InGaZnO4 in the amorphous phase, In atom (bonded to 4 O; 3.73 Å from the defect) at an O vacancy (charge 0; the missing O was bonded to 2 In and 1 Ga; nearest metals Ga at 1.7 Å, In at 1.9 Å, In at 2.7 Å, In at 3.5 Å and In at 3.6 Å) by HSE06 on r2SCAN geometries (remark: such values missed their lab check, which had only other elements; a learned potential made the glass) => ¹¹⁵In quadrupolar coupling constant C_Q -184 MHz